Sc2Zr2Se3S3 [Pm] by AM05 (remark: doubtful: it includes the strain energy of another functional's geometry) => E$_{mix}$ (ref. ScZrSe$_3$ and ScZrS$_3$, both P$\bar{6}$c2) 3.114 meV atom⁻¹
monoclinic Sc$_2$Zr$_2$Se$_5$S [Pm, No. 6] by SCAN (remark: doubtful: it includes the strain energy of another functional's geometry) => E$_{mix}$ (ref. ScZrSe$_3$ and ScZrS$_3$, both P$\bar{6}$c2) 2.549 meV atom⁻¹